compound, symmetry, system, method, remark, result
reaction Ru(C6H6)(chd)* + O* → Ru(cyclo[CH2CHCHCHCHCH])(C6H6)* + OH* on Ru(0001) precovered with 7.5 O per nm², -, "1.59 nm² cell, chd: 1,3-cyclohexadiene", RPBE//rev-vdW-DF2, the clean surface's cell may differ in width, ΔETS relative to the clean surface (gas-phase reference for both) 0.27 eV
rupture of the Si–Br bond of the post-halogen-etch silicon model cluster Si(SiH₃)₃–Br by NH₃(aq), -, "associative attack at 1 molar etchant, with 3 more water molecules included explicitly", ωB97M-V/SMD//B3LYP-D4, this method missed its lab check, "G(reactant complex) − G(separated reactants) at 25 °C 24.3 kJ mol⁻¹; first transition-state free energy referenced to the reactants at infinite separation (silicon–nitrogen bond formation, 25 °C) 40.5 kJ mol⁻¹; G(adduct intermediate) − G(separated reactants) at 25 °C -7.6 kJ mol⁻¹; free energy of the product complex with respect to the isolated reactants at 25 °C 2.6 kJ mol⁻¹"
"lone Nb adatom on a suspended 1H-MoS₂ sheet, one layer thick, with a 21.8° tilt boundary of pentagons and heptagons with Mo-Mo bonds", -, -, r²SCAN+rVV10, this method missed its lab check, "E_bind at the most favourable binding site, free-atom reference, positive when bound 6.51 eV; energy at the penetration transition state, referenced to the free atom -5.37 eV; ΔE at the most stable site vs. bulk Nb 0.25 eV; energy at the through-sheet saddle point with respect to bulk niobium 1.39 eV; energy change from an adatom on the pristine sheet to the most stable site -3.85 eV; energy of the penetration transition state referenced to the adatom on the pristine sheet -2.71 eV"
Si₂ON₂, "Cmc2₁, orthorhombic", "Sc_Si, growth conditions chosen to minimise the dopant's formation energy, chemical potentials of -3.87 eV (Sc) and -1.6 eV (Si) referenced to the elements", r²SCAN with HSE06 band edges, not converged with the cell's size; an unsure finite-size correction; not checked against measurements, "formation energy (charge -3, Fermi level at VBM) 18.18 eV"
"(0001)-oriented wurtzite-phase ZnO, surface-hydroxylated to 5.6 bridging OH groups/nm²", -, "reacted SiMe3Cl (split into C3H9Si (on O) and Cl (on Zn)), surface coverage 0.92 nm⁻²", r²SCAN on r²SCAN+rVV10 geometries, the slab has an unscreened polarization field; other products may be lower, vacuum-level shift upon adsorption (vs. the adsorbate-free surface) 1.34 eV
OH-terminated amorphous HfO₂ (6.7 OH nm⁻²), -, "reaction [C6H5S]* + Hf(NMe2)4 → NMe2* + [C6H5S]Hf(NMe2)3 (Hf(NMe2)4 = tetrakis(dimethylamido)hafnium) at a full inhibitor layer of benzenethiol (bound by PhSH + OH* → C6H5S* + H2O; 4.2 per nm²), less one molecule per cell,, surface cell area 1.19 nm²", HSE06-D3(BJ)//r²SCAN+rVV10, not checked against measurements; one patch of a glass that a learned potential made, reaction energy from the separated reactants to the adsorbed products -0.73 eV
In-Zn-O in the amorphous phase (In:Zn at. ratio 1:3), -, "Zn atom (neighbours O at 1.97, 1.98 and 1.99 Å; H at 1.63 Å; nearest metal Zn at 2.87 Å; 1.63 Å from the defect) at interstitial H (charge -1; as H on metal; nearest metals Zn at 1.6 Å, Zn at 1.7 Å, Zn at 2.6 Å, Zn at 2.6 Å and Zn at 2.8 Å)", r²SCAN ΔSCF, "not checked against measurements; a learned potential made the glass; usually not the lowest form at this charge; includes a lasting rearrangement of the glass; without the cell's charged background, about 0.2 eV higher per unit of positive charge", Zn 2p core-level binding energy shift relative to the Zn average in the defect-free film 0.35 eV
gaseous Mg(NEt2)(OH), -, name: (diethylamido)(hydroxo)magnesium, ωB97M-V without VV10//ωB97X-D3(BJ), not checked against measurements, electronic contribution to the mean static polarizability 13.0 Å³
GaAs, -, "V_Ga, μ_tot(q = -2) = 1 μB, μ_tot(q = -3) = 0 μB", DD-r²SCAN, -, mass-weighted atomic displacement between the relaxed -2 and -3 charge states 3.17 amu^½ Å; maximum atomic displacement between charge states -2 and -3 0.22 Å
reaction [Zn(H₂O)₆]²⁺ + SO₄²⁻ ⇌ [Zn(SO₄)(H₂O)₅] + H₂O in aqueous solution, -, "ligand, in any protonation state: sulfate", ωB97M-V/C-PCM//B3LYP-D4 with no outer waters, the same calculation in ωB97M-V/SMD missed its lab check, log10 of the association constant at 25 °C 15.3
the gas-phase dissociative ionization e⁻ + SiEt2Cl2 → SiEtCl2⁺ + C2H5 + 2 e⁻, -, -, r²SCAN-D4//ωB97X-D3(BJ), not checked against measurements, thermodynamic threshold (T = 0 K) 10.69 eV
the aqueous equilibrium [CeF6]²⁻ + F⁻ ⇌ [CeF7]³⁻, -, -, PBE0-D3(BJ)/SMD//B3LYP-D4 with no outer waters, the same calculation in ωB97M-V/SMD missed its lab check; the method's mean absolute error on like measurements is 8.8 log units, log10 of the association constant at 25 °C -0.7
polar orthorhombic (Pca21) Hf₀.₅Zr₀.₅O₂ with Gd on 6.25% of the cation sites and compensating vacancies on 1.56% of the O sites, -, "stress-free, one Hf₁₅Zr₁₅Gd₂O₆₃ SQS, monodomain, 1 = long axis, 3 = polarization direction with fluorite as the nonpolar reference", PBEsol, not checked against measurements, stiffness tensor element c44 81 GPa; stiffness tensor element c55 76 GPa; stiffness tensor element c66 111 GPa
Pt(111) substrate with a pseudomorphic Rh coating, -, 2 atomic layers, r²SCAN+rVV10, the slab's magnetism may be an artefact, "work function Φ 5.02 eV; closest film–substrate contact to Pt, first film layer 2.73 Å; net atomic charge from Bader analysis, per first-layer atom 0.15 e; surface-layer spin moment per atom, magnitude, from Hirshfeld analysis 0.90 Bohr magnetons; d-band center of the top layer relative to the Fermi level -1.77 eV"
pristine W(110), -, "Si2Cl6 adsorbed, at a gas pressure of 10 Pa, in a 1.13 nm² simulation cell", transition-state theory on r²SCAN+rVV10, "a lower, reacted state exists", "log10 θ_mol,eq (fractional, non-reactive) at 250 °C -5.5"
Q³ α-cristobalite SiO₂(101) surface (4.9 SiOH nm⁻²), -, "band of the antisymmetric C-H stretch of CH3 bonded to N (the higher in wavenumber of 2 such; 2 modes per cell) at the reacting site after the step O-H* + SiMe2(NMe2)2 → O-SiMe2(NMe2)* + HNMe2, 1.6 nm² surface cell", PBEsol, such values missed their lab check in r2SCAN+rVV10; the product may have lower forms, intensity-weighted average harmonic wavenumber 3034 cm⁻¹
gas-phase reaction NiCl2(C2H4) → NiCl2 + C2H4, -, -, ωB97M(2)//PBE0-D3(BJ), this method missed its lab check, ΔH_diss(298 K) of the bond 65.4 kJ mol⁻¹
splitting of adsorbed SiH₄ into adsorbed SiH₃ and one hydrogen adatom on Si-terminated CoSi₂(111) with silicon predeposited at an areal density of 16.1 atoms/nm², -, supercell area of 1.12 nm², r²SCAN+rVV10//rev-vdW-DF2, not checked against measurements, reaction energy for separately adsorbed reactants and products -1.14 eV
H-terminated Si(100)-(2×1) with one H per dimer atom, -, "reaction Si-H* + RuCp2 → Si-Ru(C5H5)* + CpH (ligand exchange on a hydrogen-ended surface), 1.18 nm² supercell", HSE06-D3(BJ)//r²SCAN+rVV10, not checked against measurements, E_ads before reaction (negative = bound) -0.68 eV; E_rxn (separated products vs. separated reactants) 1.34 eV
gaseous MoFCl4, -, name: tetrachlorofluoromolybdenum, binary-encounter-Bethe (BEB) theory on Hartree-Fock orbitals with an ωB97M-V threshold, not checked against measurements; its ionization threshold is unsure; Hartree-Fock's electronic state may differ from DFT's, total electron ionization cross section at 70 eV 16.2 Å²; total electron ionization cross section at 100 eV 15.9 Å²; total electron ionization cross section at 200 eV 12.8 Å²; total electron ionization cross section at 500 eV 7.61 Å²; total electron ionization cross section at 1000 eV 4.63 Å²
interstitial O in amorphous Ga-Zn oxide (Ga:Zn = 1:1), -, "at a site where it rests at charge 0 as a peroxide ion, with O bonded to Zn at 2.02 Å, Ga at 2.04 Å, Zn at 2.25 Å, and O bonded to Zn at 1.99 Å, Zn at 2.02 Å", r2SCAN, "a learned potential made the glass; not checked against measurements, and a related check on crystals missed; a single hole may be bound too weakly; one site in one model", effective electron–electron correlation energy U -0.28 eV
"silicon-doped tetragonal-phase Hf₀.₅Zr₀.₅O₂ (P42/nmc), doping level 12.5% of cation sites", -, "cell and ions relaxed to zero stress, single Hf₁₄Zr₁₄Si₄O₆₄ SQS cell", r²SCAN+rVV10, "the tetragonal cell is distorted, and is tetragonal only on average", effective number of nearest neighbors of O 2.7; average length of bonds to O 2.014 Å
free-standing monolayer h-BN, -, -, HSE06, such values missed their lab check, valence band maximum vs. vacuum -6.57 eV
InGaZnO₄, "P2/m, monoclinic", "Brᵢ, cation-ordered cell, lowest-energy image of the migration path", r2SCAN, a rival form or path lies close; not checked against measurements, relaxation volume in charge state +1 with the Fermi level at the valence band maximum 26.8 Å³; relaxation volume in charge state +1 with the Fermi level at the conduction band minimum 30.0 Å³